Simulation summary

S-segregated Σ5(210) boundary in Cu (interstitial position 1)
functional: PET-MAD (a learned potential)
segregation energy per defect: -1.01 eV
grain boundary excess energy: -0.166 J m⁻²
excess free volume: 1.27 angstrom

Ir Σ11(113) GB with C segregated to interstitial site 1 in a 2× supercell
functional: r2SCAN (VASP, on a learned potential's structure, mesh ang: 32)
segregation energy per defect: -0.803 eV
grain boundary excess energy: 0.0935 J m⁻²

Σ11(113) grain boundary in Ir with H in hole 1 and H in hole 2 and Si for its roomy atom and Si for its tight atom, in a 2-fold cell
functional: DFT-r2SCAN
segregation energy per defect: -0.465 eV
grain boundary excess energy: -0.616 J m⁻²
excess free volume: 1.54 angstrom

S–C co-doped Σ13(510) boundary of molybdenum (S in interstice 1, C in interstice 3)
functional: PET-MAD (a learned potential)
segregation energy per defect: -1.31 eV
grain boundary excess energy: 0.0274 J m⁻²
excess free volume: 0.809 angstrom

Σ11(113) grain boundary in iridium with chlorine occupying interstitial position 1
functional: PET-MAD (a learned potential)
segregation energy per defect: -1.59 eV
grain boundary excess energy: -1.62 J m⁻²
excess free volume: 1.33 angstrom

C-segregated Σ5(310) boundary in W (interstitial position 1)
functional: r2SCAN (our DFT code, relaxing)
segregation energy per defect: -2.79 eV
grain boundary excess energy: -0.403 J m⁻²
excess free volume: 0.414 angstrom
specific GB resistivity γ: 2.276 fΩ m²

Co Σ9(221) GB with two C interstitials (sites 1 and 3)
functional: DFT-r2SCAN
segregation energy per defect: -0.534 eV
grain boundary excess energy: 0.355 J m⁻²
excess free volume: 0.504 angstrom

C-decorated (10-12) grain boundary of Ru (interstitial site no. 1)
functional: PET-MAD (a learned potential)
segregation energy per defect: -0.12 eV
grain boundary excess energy: 0.627 J m⁻²
excess free volume: 0.391 angstrom

a (11-22) grain boundary in Ru with S in hole 2 and its roomy atom taken out
functional: DFT-r2SCAN
segregation energy per defect: -1.90 eV
grain boundary excess energy: 0.12 J m⁻²
excess free volume: 0.677 angstrom

Σ13(320) grain boundary in Mo, second form, with C in hole 1 and O in hole 2
functional: PET-MAD (a learned potential)
segregation energy per defect: -2.30 eV
grain boundary excess energy: -0.0993 J m⁻²
excess free volume: 0.338 angstrom

Cu Σ9(221) GB + C_i (site 3, 2× cell)
functional: PET-MAD (a learned potential)
segregation energy per defect: -0.546 eV
excess free volume: 0.326 angstrom

a (10-14) grain boundary in Ru with O in hole 1 and O in hole 2 and C in hole 3
functional: PET-MAD (a learned potential)
segregation energy per defect: -1.16 eV
grain boundary excess energy: -0.452 J m⁻²
excess free volume: 0.906 angstrom

Σ13(510) grain boundary in W with B at interstitial site 1 and Si at the roomy substitutional site
functional: DFT-r2SCAN
segregation energy per defect: -1.67 eV
excess free volume: 1.11 angstrom
specific GB resistivity γ: 1.257 fΩ m²

Σ3(112) GB in Mo with a vacancy at its large-volume site
functional: PET-MAD (a learned potential)
segregation energy per defect: -2.65 eV
grain boundary excess energy: 0.587 J m⁻²
excess free volume: 0.0189 angstrom

a Σ3(112) grain boundary in Mo with O for its roomy atom and O for its tight atom
functional: PET-MAD (a learned potential)
segregation energy per defect: -2.27 eV
grain boundary excess energy: -5.37 J m⁻²
excess free volume: 1.13 angstrom

(21-30) GB in ruthenium missing its loosely packed atom
functional: PET-MAD (a learned potential)
segregation energy per defect: -0.114 eV
grain boundary excess energy: 2.63 J m⁻²
excess free volume: 0.692 angstrom

a Σ27(115) grain boundary in Ir with P in hole 1
functional: PET-MAD (a learned potential)
segregation energy per defect: -1.93 eV
grain boundary excess energy: 0.679 J m⁻²
excess free volume: 0.628 angstrom

Σ9(114) molybdenum grain boundary in a 2-fold cell with carbon in interstices 1 and 3 and the host atom removed from the spacious site
functional: PET-MAD (a learned potential)
segregation energy per defect: -0.997 eV
grain boundary excess energy: 1.74 J m⁻²
excess free volume: 0.685 angstrom

Σ11(113) grain boundary in cobalt with sulfur occupying interstitial position 1
functional: PET-OMATPES (a learned potential)
segregation energy per defect: -0.505 eV
grain boundary excess energy: -0.21 J m⁻²
excess free volume: 1.15 angstrom

Σ = 9 (114) CSL boundary in tungsten (second configuration) doped interstitially with N at site 1
functional: PET-MAD (a learned potential)
segregation energy per defect: -1.93 eV
excess free volume: 0.358 angstrom

Σ17(530) copper grain boundary with oxygen replacing the host atom at the compact site
functional: PET-MAD (a learned potential)
segregation energy per defect: -1.20 eV
grain boundary excess energy: 0.391 J m⁻²
excess free volume: 0.396 angstrom

Mo Σ5(310) GB + S_i (site 1) + Cl_Mo (loose site)
functional: PET-MAD (a learned potential)
segregation energy per defect: -2.32 eV
grain boundary excess energy: -3.09 J m⁻²
excess free volume: 1.90 angstrom

Σ5(310) grain boundary in iridium with silicon replacing the host atom at the small-volume site
functional: r2SCAN (our DFT code, relaxing)
segregation energy per defect: 0.0177 eV
excess free volume: 0.935 angstrom
specific GB resistivity γ: 0.9607 fΩ m²

Σ3 (110) twist grain boundary in Cu with a vacancy at the loose site
functional: PET-MAD (a learned potential)
segregation energy per defect: -0.0934 eV
grain boundary excess energy: 1.41 J m⁻²
excess free volume: 0.479 angstrom

O-decorated (10-11) grain boundary of Ru (interstitial site no. 1)
functional: r2SCAN (our DFT code, relaxing)
segregation energy per defect: -1.17 eV
grain boundary excess energy: -0.825 J m⁻²
excess free volume: 0.596 angstrom
specific GB resistivity γ: 0.8067 fΩ m²

B-segregated Σ5(210) boundary in Rh (interstitial position 1)
functional: PET-MAD (a learned potential)
segregation energy per defect: -1.11 eV
grain boundary excess energy: 0.271 J m⁻²
excess free volume: 0.549 angstrom

(10-12) GB in Ru with Cl substituting for Ru at the site of small Voronoi volume
functional: PET-MAD (a learned potential)
segregation energy per defect: -1.04 eV
excess free volume: 0.806 angstrom

Σ7(123) tungsten grain boundary containing an interstitial oxygen impurity at site 3
functional: PET-MAD (a learned potential)
segregation energy per defect: -3.11 eV
excess free volume: 0.613 angstrom

Σ5(310) grain boundary in copper with silicon replacing the host atom at the small-volume site
functional: DFT-r2SCAN
segregation energy per defect: -0.227 eV
grain boundary excess energy: 0.788 J m⁻²
excess free volume: 0.829 angstrom
specific GB resistivity γ: 0.4259 fΩ m²

a Σ3(112) grain boundary in Ir with S for its roomy atom, in a 2-fold cell
functional: PET-MAD (a learned potential)
segregation energy per defect: -0.839 eV
grain boundary excess energy: 0.472 J m⁻²
excess free volume: 0.653 angstrom

Σ5(210) tilt boundary in copper with carbon occupying interstice 1, the large-volume host atom replaced by oxygen and the small-volume host atom removed
functional: PET-MAD (a learned potential)
segregation energy per defect: -1.02 eV
grain boundary excess energy: -1.14 J m⁻²
excess free volume: 2.16 angstrom

Σ11(113) iridium grain boundary with hydrogen occupying interstice 1 and chlorine replacing the host atom at the tight site
functional: PET-MAD (a learned potential)
segregation energy per defect: -1.08 eV
grain boundary excess energy: -2.36 J m⁻²
excess free volume: 1.72 angstrom